{"formula": "Ba5Bi2O2", "sg": "C2/m", "xc": "r²SCAN+rVV10", "volume per atom [Å^3/atom]": 34}
{"formula": "Al₂GeO₄(OH)₂", "sg": "No. 15", "xc": "DFT-r2SCAN", "volume per atom [Å^3/atom]": 9}
{"formula": "Ag₂CdO₄", "sg": "No. 88", "xc": "DFT-r2SCAN", "volume per atom [Å^3/atom]": 12}
{"formula": "Ag3(PF6)F2", "sg": "C222", "xc": "r²SCAN+rVV10", "volume per atom [Å^3/atom]": 15}